Computed values

formula & space group & system & experiment & functional & calculated E$_{gap}$ [eV] \\
\hline
CdSc2Se4 & Fd-3m & - & - & HSE06 hybrid DFT & 1.35 \\
orthorhombic indium selenide (In$_2$Se$_3$) & Cmc2$_1$ & - & In2Se3 (α): band gap = 1.2 eV & r²SCAN+rVV10 & 0.99 \\
triclinic aluminum iridium tungsten oxide (Al$_7$IrW$_{12}$O$_{48}$) & P1 & - & - & HSE06 hybrid DFT & 2.24 \\
BeSi3As2 & I-4m2 & - & - & HSE06 with spin-orbit coupling & 1.05 \\
KCa7GaSn6Te7O42 & P3 & - & - & HSE06 hybrid DFT & 4.63 \\
hexagonal titanium oxide (TiO$_2$) & P6$_2$22 & - & TiO2 (phase not stated): band gap = 3.03 eV (300 K) & HSE06 hybrid DFT & 5.12 \\
NaSr3SiS3 & P-1 & - & - & HSE06 hybrid DFT & 2.05 \\
monoclinic lithium strontium gold oxide (LiSr$_{10}$Au$_3$O$_{15}$) & Cm & - & - & r²SCAN+rVV10 & 0.99 \\
CsLi3MgTe3 & Cmme & - & - & HSE06 hybrid DFT & 2.96 \\
monoclinic KC$_3$ON$_4$H & C2/c & no spin & - & r2SCAN meta-GGA & 3.08 \\
monoclinic Y$_2$MgGeO$_6$ & P2$_1$/c & - & - & HSEsol & 6.96 \\
ZnBeS2 & R3m & - & - & r²SCANh & 3.90 \\
rhombohedral LuMg$_2$SbO$_6$ & R-3 & - & - & HSE06 hybrid DFT & 5.40 \\
Mg16Ti15OsO48 & R3 & - & - & r2SCAN meta-GGA & 0.63 \\
hexagonal La$_2$OSeF$_2$ & P6$_3$/m & - & - & HSE06 hybrid DFT & 3.59 \\
monoclinic copper scandium oxide (CuSc$_5$O$_8$) & C2 & - & - & HSE06 hybrid DFT & 3.94 \\